YAsO3 (R3m) | PET-MAD-S 1.6 (machine-learned potential) | single-crystal elastic constant C44: 19.65 GPa | ν (Hill average): 0.366 | longitudinal wave velocity of the polycrystalline aggregate: 5.085 km s⁻¹ | polycrystalline shear wave velocity: 2.337 km s⁻¹ | θ_D from the mean sound velocity: 302.4 K
PbAlO3 (P-31m) | PET-MAD-S 1.6 (machine-learned potential) | single-crystal elastic constant C44: 10.56 GPa | ν (Hill average): 0.343
ZnPd5V (P4/mmm) | PET-OMat-S (machine-learned potential) | single-crystal elastic constant C44: 80.40 GPa | ν (Hill average): 0.312 | longitudinal wave velocity of the polycrystalline aggregate: 4.643 km s⁻¹ | polycrystalline shear wave velocity: 2.427 km s⁻¹ | θ_D from the mean sound velocity: 323.2 K
Cd3Pt2Sr (P6/mmm) | SevenNet-l3i5 (machine-learned potential) | single-crystal elastic constant C44: 32.10 GPa | ν (Hill average): 0.353 | longitudinal wave velocity of the polycrystalline aggregate: 3.439 km s⁻¹ | polycrystalline shear wave velocity: 1.637 km s⁻¹ | θ_D from the mean sound velocity: 192.9 K
BSi2Sb (I-42d) | PET-OMAD-S (machine-learned potential) | single-crystal elastic constant C44: 74.93 GPa | ν (Hill average): 0.246 | longitudinal wave velocity of the polycrystalline aggregate: 6.283 km s⁻¹ | polycrystalline shear wave velocity: 3.647 km s⁻¹ | θ_D from the mean sound velocity: 458.5 K
PdRh3Ca2 (R-3m) | PET-OMat-S (machine-learned potential) | single-crystal elastic constant C44: 53.92 GPa | ν (Hill average): 0.298 | longitudinal wave velocity of the polycrystalline aggregate: 5.016 km s⁻¹ | polycrystalline shear wave velocity: 2.691 km s⁻¹ | θ_D from the mean sound velocity: 339.8 K
Hg3ZnSTe3 (R3m) | Stillinger-Weber (force field) | single-crystal elastic constant C44: 14.72 GPa | ν (Hill average): 0.350 | longitudinal wave velocity of the polycrystalline aggregate: 3.089 km s⁻¹ | polycrystalline shear wave velocity: 1.483 km s⁻¹ | θ_D from the mean sound velocity: 159.9 K
Hg2SiSe4 (I-4) | MACE-MPA-0 (machine-learned potential) | single-crystal elastic constant C44: 17.55 GPa | maximum zone-centre phonon frequency ω_max of the modelled cell: 364.0 1/cm | ν (Hill average): 0.285 | longitudinal wave velocity of the polycrystalline aggregate: 2.804 km s⁻¹ | polycrystalline shear wave velocity: 1.537 km s⁻¹ | θ_D from the mean sound velocity: 168.3 K